First-principles data

wurtzite GaN (P63mc), In-vacancy pair (InGa–VGa), charge -2, spin 1/2, about Cs symmetry, nucleus: Ga with 4 N at 1.90 to 1.97 Å, 1.9 Å from the atom with the most spin, mean of 2 alike by HSE06 hybrid DFT (remark: the isotropic part lacks core polarization) -> isotropic hyperfine parameter a(⁶⁹Ga) -93.9 MHz, b(⁶⁹Ga) (axial hf term, A∥ = a + 2b) 0.98 MHz
β-Ga2O3, Al-Ca pair (AlGa–CaGa), charge 0, spin 1/2, on the Ga site with 6 O at a mean 2.00 Å and the Ga site with 6 O at a mean 2.00 Å, about C1 symmetry, nucleus: Ga with 4 O at 1.79 to 1.88 Å, 3.37 Å from the atom with the most spin by DD-PBE0 on HSE06 geometries (remark: the isotropic part lacks core polarization) -> isotropic hyperfine parameter a(⁶⁹Ga) -6.49 MHz, b(⁶⁹Ga) (axial hf term, A∥ = a + 2b) 0.48 MHz
zinc-blende GaAs (F-43m), Si on As's site next to a vacancy of Ga, charge -1, spin 1/2, about Cs symmetry, nucleus: Ga with 4 As at 2.45 to 2.47 Å, 2.46 Å from the atom with the most spin by PBEsol on HSE06 geometries (remark: this charge is never the stable one; not a gapped ground state in this method; the isotropic part lacks core polarization) -> isotropic hyperfine parameter a(⁶⁹Ga) -14.4 MHz, b(⁶⁹Ga) (axial hf term, A∥ = a + 2b) 1.58 MHz
quartz (SiO2) (P3221), Ga-Ge pair (GaSi–GeSi), charge 0, spin 1/2, about C1 symmetry, nucleus: Ga with 4 O at 1.75 to 2.01 Å, part of the defect, 2.01 Å from the atom with the most spin by DD-PBE0 on HSE06 geometries (remark: HSE06, which gave the structure, may spread the hole too far; the isotropic part lacks core polarization) -> isotropic hyperfine parameter a(⁶⁹Ga) -34.5 MHz, b(⁶⁹Ga) (axial hf term, A∥ = a + 2b) -1.09 MHz
zinc-blende GaP (F-43m), Os on Ga's site, charge 0, spin 1/2, about C3v symmetry, nucleus: Ga with 4 P at 2.36 to 2.40 Å, 3.82 Å from the atom with the most spin, mean of 6 alike by DD-PBE0 on HSE06 geometries (remark: the isotropic part lacks core polarization) -> isotropic hyperfine parameter a(⁶⁹Ga) 23.0 MHz, b(⁶⁹Ga) (axial hf term, A∥ = a + 2b) 1.11 MHz
rock-salt MgO, F-Ga pair (FO–GaMg), charge +1, spin 1/2, about C4v symmetry, nucleus: Ga with 5 O at 1.94 to 2.15 Å, part of the defect and with the most spin by r2SCAN on HSE06 geometries (remark: this charge is never the stable one; the isotropic part lacks core polarization; in a test radical the isotropic part was over 25% off the all-electron value) -> isotropic hyperfine parameter a(⁶⁹Ga) 6282 MHz, b(⁶⁹Ga) (axial hf term, A∥ = a + 2b) 47.1 MHz
alpha-Al2O3, Ga-Zr pair (GaAl–ZrAl), charge 0, spin 1/2, about C1 symmetry, nucleus: Ga with 6 O at 1.89 to 2.08 Å, part of the defect, 2.85 Å from the atom with the most spin by r2SCAN on HSE06 geometries (remark: this charge is never the stable one; the isotropic part lacks core polarization; in a test radical the isotropic part was over 25% off the all-electron value) -> isotropic hyperfine parameter a(⁶⁹Ga) -9.32 MHz, b(⁶⁹Ga) (axial hf term, A∥ = a + 2b) 0.96 MHz
rutile GeO2 (P42/mnm), Ga on Ge's site next to Si on Ge's site, charge 0, spin 1/2, about Cs symmetry, nucleus: Ga with 6 O at 1.89 to 2.08 Å, part of the defect, 2.08 Å from the atom with the most spin by DD-PBE0 on HSE06 geometries (remark: the isotropic part lacks core polarization) -> isotropic hyperfine parameter a(⁶⁹Ga) -30.1 MHz, b(⁶⁹Ga) (axial hf term, A∥ = a + 2b) -0.59 MHz